Task: estimate the DD-PBE0 on r2SCAN+rVV10 geometries result for a perovskite cell of 8 SrTiO3 units with 2 of its strontium atoms replaced by calcium (one quasi-random cell, stress-free, space group Pmm2) (remark: not checked against measurements).
Answer: calculated Eg 3.57 eV

Task: estimate the r2SCAN+rVV10 result for the 180-degree domain wall lying in (010) in ferroelectric Pca21 Hf0.5Zr0.5O2 (with the tetragonal pattern kept and the polar layers shifted by half a cell, cations ordered in planes that alternate along c, at -3% biaxial strain across the polar axis) (remark: not checked against measurements).
Answer: calculated Eg (of a single domain, on the supercell's k-mesh) 4.49 eV, calculated Eg (with the walls, on the supercell's k-mesh) 4.41 eV, ΔE_VBM relative to a single domain 0.09 eV and conduction band edge energy referenced to the single-domain conduction band edge 0.00 eV

Task: estimate the DFT-LDA result for polar o-ZrO2 with 3.12% of the cations replaced by Ca and 1.56% of the O sites left vacant as compensation ((111) thin film under -3% biaxial strain, one quasirandom Zr31CaO63 supercell) (remark: not checked against measurements).
Answer: calculated Eg (counting any defect levels) 3.54 eV

Task: estimate the HSE06 on r2SCAN+rVV10 geometries result for polar orthorhombic (Pca21) HfO2 with Sn on 25% of the cation sites (stress-free, one quasi-random Hf24Sn8O64 cell) (remark: not checked against measurements).
Answer: calculated Eg (counting any defect levels) 4.96 eV

Q: What does HSE06 on r2SCAN+rVV10 geometries give for rutile TiO2 with 1 Ti replaced by Al and 1 interstitial hydrogen in a supercell of 8 formula units (lowest-energy configuration found, (001) film under 0% biaxial strain, space group P1) (remark: not checked against measurements)?
A: The calculated Eg is 3.72 eV.

Task: estimate the GGA-PBEsol result for gallium-doped wurtzite Al0.67Sc0.33N (16.7% of cation sites) ((0001) thin film under +2% biaxial strain, one quasirandom Al24Sc16Ga8N48 supercell) (remark: the same calculation in HSE06 missed its lab check).
Answer: calculated Eg (counting any defect levels) 2.73 eV

Q: What does G0W0@PBEsol on r2SCAN+rVV10 geometries give for BaSnO3 crystallized in a perovskite lattice ((110) film at +2% biaxial strain, space group Cmmm) (remark: not checked against measurements)?
A: The calculated Eg is 2.18 eV.

Task: estimate the DD-PBE0 on r2SCAN+rVV10 geometries result for LaAlO3 crystallized in a perovskite lattice (C2/c film in (001) orientation, strained 0% along both in-plane directions) (remark: not checked against measurements; its symmetry isn't settled).
Answer: calculated Eg 5.66 eV